DFT results

PBE+D4 predicts that willemite-II Si₃N₄ (remark: doubtful: it includes the strain energy of another functional's geometry) has an energy relative to the P31c phase of 70.11 meV atom⁻¹.